1. Au4Cd2In [I4/mmm]: r²SCAN (remark: with spin-orbit coupling) ΔE vs. competing phases 55 meV atom⁻¹